DFT results

compound; case; method; remark; log10 of the net rate per site in s⁻¹, ignoring competing reactions (150 °C); log10 of the net rate per site in s⁻¹, ignoring competing reactions (250 °C); log10 of the net rate per site in s⁻¹, ignoring competing reactions (350 °C)
a-HfO₂ slab with 6.7 surface OH per nm²; "reaction [C6H6N]* + Hf(OiPr)4 → OiPr* + [C6H6N]Hf(OiPr)3 (Hf(OiPr)4 = tetraisopropoxohafnium) at a full inhibitor layer of aniline (bound by aniline + OH* → C6H6N* + H2O; 4.2 per nm²), less one molecule per cell,, in-plane cell area 1.19 nm², pressure of the gas 10 Pa"; transition-state theory on r²SCAN+rVV10; "not checked against measurements; crowded by its periodic images; from a constrained structure, not a true saddle; in the adsorbed product the ligand only bridges to the surface; one patch of a glass that a learned potential made; the separated products may be too high; with estimated vibrations"; -1.6; -2.6; -3.3
a-SiO₂ slab with 4.1 surface OH per nm²; "reaction O-[C6H15Si]* + HfCl4 → O-HfCl3* + [C6H15Si]Cl at a full inhibitor layer of (tert-butyl)(dimethylamino)dimethylsilane (bound by SiMe2(tBu)(NMe2) + H* → SiC6H15* + C2H7N; 2.1 per nm²), in-plane cell area 1.45 nm², pressure of the gas 10 Pa"; transition-state theory on optB88-vdW//r²SCAN+rVV10; "not checked against measurements; one patch of a glass that a learned potential made; the slab has a lower form; with estimated vibrations"; -18.9; -15.5; -13.1
clean TiN(100); "reaction LaCp3 → La(C5H5)2* + C5H5* (LaCp3 = tris(cyclopentadienyl)lanthanum) at a full inhibitor layer of aniline (bound by aniline → C6H6N* + ½ H2; 4.5 per nm²), in-plane cell area 1.78 nm², pressure of the gas 10 Pa"; transition-state theory on rev-vdW-DF2//r²SCAN+rVV10; "not checked against measurements; a surface atom is drawn up, over an unknown barrier; from a constrained structure, not a true saddle; its electronic state is in doubt; the final products' energy is unknown; with estimated vibrations"; -88.3; -71.6; -60.3
Cu(111) (clean surface); "reaction Ir(MeCp)(chd) → C12H14Ir* + H* (by C-H scission; Ir(MeCp)(chd) = (1,3-cyclohexadiene)(methylcyclopentadienyl)iridium) at a full inhibitor layer of aniline (bound by aniline → C6H6N* + ½ H2; 5.4 per nm²), less one molecule per cell,, in-plane cell area 1.48 nm², pressure of the gas 10 Pa"; transition-state theory on rev-vdW-DF2//r²SCAN+rVV10; "not checked against measurements; assumes that the H is carried off; with estimated vibrations"; -28.2; -23.0; -19.4
W(110) with a (2×1) overlayer of 0.5 ML O in threefold hollow sites; "reaction Hf(NMe2)4 → C8H23HfN4* + H* (by C-H scission, on the surface's metal atoms; Hf(NMe2)4 = tetrakis(dimethylamido)hafnium) at a full inhibitor layer of butanethiol (bound by BuSH → C4H9S* + ½ H2; 5.3 per nm²), in-plane cell area 1.70 nm², pressure of the gas 10 Pa"; transition-state theory on r²SCAN+rVV10; "not checked against measurements; from a constrained structure, not a true saddle; the final products' energy is unknown; with estimated vibrations"; -46.1; -38.7; -33.6
Ru(0001) (clean surface); "reaction HfCp2Me2 → C12H15Hf* + H* (by C-H scission; HfCp2Me2 = bis(cyclopentadienyl)dimethylhafnium) at a full inhibitor layer of acetylacetone (enol) (bound by Hacac → C5H7O2* + ½ H2; 2.5 per nm²), in-plane cell area 1.57 nm², pressure of the gas 10 Pa"; transition-state theory on rev-vdW-DF2//r²SCAN+rVV10; "not checked against measurements; assumes that the H is carried off; the inhibitors move aside, over an unknown barrier; with estimated vibrations"; -11.0; -9.6; -8.6